Calculated properties

Task: estimate the r²SCAN result for F on C's site next to a vacancy of C in 4H-SiC [P63mc] (on the quasi-cubic site of C and the quasi-cubic site of C, net spin 0 μB at charge +3 and 1 μB at charge +2, in a metastable form at charge +3) (remark: such values missed their lab check).
Answer: PL FWHM (0 K, electron capture, initial charge +3) 0.40 eV

Task: estimate the HSE06 result for the Bi_Si–Si_i center in diamond cubic silicon [Fd-3m, cubic] (N↑ − N↓ equivalent to 0 μB at q = +1 and 1 μB at q = 0, higher-lying local minimum at q = 0) (remark: such values missed their lab check).
Answer: PL FWHM (0 K, electron capture, initial charge +1) 0.08 eV and emission linewidth at 0 K for hole capture by the 0 charge state 0.09 eV

Q: What does HSE06 give for the N_O–N_O center in monoclinic hafnium oxide (O sites with 3 Hf ligands, mean bond length 2.08 Å, and 3 Hf ligands, mean bond length 2.08 Å, net spin moment 2 μB when the charge is +2 and 1 μB when it is +1) (remark: the spin is unsure; such values missed their lab check)?
A: The PL FWHM (0 K, electron capture, initial charge +2) is 0.55 eV.